α-cristobalite SiO2(101) with 4.9 single silanols per nm², band of the O-H stretch of weakly hydrogen-bonded OH bonded to Si (the higher in wavenumber of 2 such; 2 modes per cell) at the reacting site before the step Ru(chd)(CO)3 → Ru(chd)(CO)2* + CO (chd = 1,3-cyclohexadiene), 1.6 nm² cell by DFT (PBEsol) -> mean length of the stretching bonds 0.979 Å
bare amorphous InGaZnO₄, band of the symmetric C-H stretch of CH3 bonded to Al (the higher in wavenumber of 2 such; one mode per cell) at the reacting site before the step AlMe2* → AlMe* + Me* (earlier: AlMe3 monomer dissociates at its bond to Me), 1.2 nm² supercell by r2SCAN+rVV10 (remark: one small patch, and a learned potential made the glass) -> mean length of the stretching bonds 1.097 Å, Cartesian force constant between the bond's two atoms (along the bond) 29.4 eV/Å²
β-Si₃N₄(0001) with 6.0 NH₂/nm² and 6.0 NH/nm², band of the Si-N stretch of NH2 bonded to Si (2 modes per cell) at the reacting site after the step N-H* + Mo(NtBu)2(NMe2)2 → N-Mo(NtBu)2(NMe2)* + HNMe2, 1.5 nm² supercell by DFT (PBEsol) (remark: the product may have lower forms) -> mean length of the stretching bonds 1.727 Å
hydroxylated monoclinic HfO2(-111), with 2.3 terminal OH and 2.3 bridging OH per nm², band of the antisymmetric Hf-O stretch of O bonded to two Hf (mixed with the bend of OH bonded to two Hf; one mode per cell) at the reacting site after the step O-H* + HfCp2Cl2 → O-Hf(C5H5)2Cl* + HCl, 1.3 nm² cell by r2SCAN+rVV10 (remark: the product may have lower forms) -> mean length of the stretching bonds 1.956 Å, Cartesian force constant between the bond's two atoms (along the bond) 16.0 eV/Å², share of the named motion in the band 69 %
Si(100)-(2×1), with one H on each dimer atom, band of the Si-B stretch of BH bonded to B and Si (mixed with the motion of the slab's own bonds; one mode per cell) at the reacting site after the step Si-H* + B2H6 → Si-B2H5* + H2, 1.2 nm² cell by r2SCAN+rVV10 (remark: the product may have lower forms) -> mean length of the stretching bonds 2.015 Å, Cartesian force constant between the bond's two atoms (along the bond) 10.5 eV/Å², share of the named motion in the band 52 %
OH/H-terminated Ge(100)-(2×1) (one of each per dimer, all OH on the same side of the dimer row), band of the Hf-O stretch of OH bonded to Ge and Hf (mixed with the antisymmetric Hf-Cl stretch of Cl bonded to Hf; one mode per cell) at the reacting site after the step O-H* + HfCl4 → O-HfCl3* + HCl, 1.3 nm² supercell by rev-vdW-DF2 (remark: the product may have lower forms) -> mean length of the stretching bonds 2.216 Å